Calculated properties

DFT (PBEsol) run on GaAl4As4Sb in No. 119 finished: second-order elastic constant C13 = 50.04 GPa, second-order elastic constant C33 = 100.1 GPa, second-order elastic constant C44 = 47.21 GPa, Poisson's ratio (Voigt–Reuss–Hill average) = 0.266, Vickers hardness (empirical model) = 5.620 GPa, longitudinal sound speed in the polycrystalline material = 5.305 km/s
DFT (PBEsol) run on Ba2Al intermetallic in No. 139 finished: second-order elastic constant C13 = 8.41 GPa, second-order elastic constant C33 = 15.76 GPa, second-order elastic constant C44 = 11.62 GPa, ħω_p (directional average) = 3.410 eV, in-plane Drude plasma frequency = 3.862 eV, bare c-axis plasma frequency ω_p,c = 2.249 eV
DFT (PBEsol) run on Sr4BiTe2Br in No. 139 finished: second-order elastic constant C13 = 9.74 GPa, second-order elastic constant C33 = 63.97 GPa, second-order elastic constant C44 = 12.90 GPa, Poisson's ratio (Voigt–Reuss–Hill average) = 0.246, longitudinal sound speed in the polycrystalline material = 3.318 km/s, polycrystalline transverse sound velocity = 1.926 km/s
DFT (PBEsol) run on CaIn2Te4 in I-4 finished: second-order elastic constant C13 = 16.04 GPa, second-order elastic constant C33 = 11.83 GPa, second-order elastic constant C44 = 8.12 GPa, Poisson's ratio (Voigt–Reuss–Hill average) = 0.342, longitudinal sound speed in the polycrystalline material = 2.175 km/s, polycrystalline transverse sound velocity = 1.065 km/s